gaseous Ru(C4H6)(CO)3, name: (butadiene)tricarbonylruthenium
functional: ωB97X-D3(BJ)
shortest Ru–C bond length (central atom to ligand): 1.926 Å
maximum centre-to-ligand Ru–C distance: 2.180 Å
smallest C–Ru–C bond angle: 93 deg
widest C–Ru–C angle: 99 deg
smallest C-Ru-C4H6 angle: 118 degrees
largest C-Ru-C4H6 angle: 121 degrees

gaseous RuCp(CO)⁻, triplet, anion of: carbonyl(cyclopentadienyl)ruthenium
functional: ωB97X-D3(BJ)
shortest Ru–C bond length (central atom to ligand): 1.818 Å
maximum centre-to-ligand Ru–C distance: 2.335 Å
C–Ru–Cp bond angle: 137 deg

gaseous Ru(allyl)Cl(CO)2, name: (allyl)dicarbonylchlororuthenium
functional: ωB97X-D3(BJ)
shortest Ru–C bond length (central atom to ligand): 1.867 Å
maximum centre-to-ligand Ru–C distance: 2.345 Å
Ru–Cl distance: 2.330 Å
C–Ru–C angle: 92 deg
min ∠C-Ru-Cl: 90 deg
largest carbon–ruthenium–chlorine bond angle: 164 deg

gaseous Ru(CO)4(py), py: pyridine
functional: PBE0-D3(BJ)
shortest Ru-C distance, centre to ligand: 1.872 Å
d_max(Ru-C), center to ligand: 1.934 Å
Ru-N bond length (central atom to ligand): 2.177 Å
IAO atomic charge at the Ru center: 0.53 e
net atomic charge of the central ruthenium atom by Bader partitioning: 0.76 e

gaseous Ru(PhEt)(C4H6), name: (butadiene)(ethylbenzene)ruthenium
functional: ωB97X-D3(BJ)
shortest Ru–C bond length (central atom to ligand): 2.114 Å
maximum centre-to-ligand Ru–C distance: 2.228 Å
C4H6-Ru-PhEt angle: 174 degrees

gaseous Ru(cod)(CO)3⁺, doublet, cation of: tricarbonyl(1,5-cyclooctadiene)ruthenium
functional: ωB97X-D3(BJ)
shortest Ru–C bond length (central atom to ligand): 1.938 Å
maximum centre-to-ligand Ru–C distance: 2.336 Å
smallest C–Ru–C bond angle: 91 deg
widest C–Ru–C angle: 94 deg
smallest C-Ru-cod angle: 103 degrees
largest C-Ru-cod angle: 132 degrees

gaseous Ru(allyl)(CO)⁺, singlet, cation of: (allyl)(carbonyl)ruthenium
functional: ωB97X-D3(BJ)
shortest Ru–C bond length (central atom to ligand): 1.828 Å
maximum centre-to-ligand Ru–C distance: 2.117 Å
C-Ru-allyl angle: 96 degrees

gaseous Ru(CO)4(NCMe), name: (acetonitrile)tetracarbonylruthenium
functional: ωB97X-D3(BJ)
shortest Ru–C bond length (central atom to ligand): 1.880 Å
maximum centre-to-ligand Ru–C distance: 1.948 Å
Ru–N distance: 2.095 Å
smallest C–Ru–C bond angle: 91 deg
widest C–Ru–C angle: 120 deg
min ∠C-Ru-N: 89 deg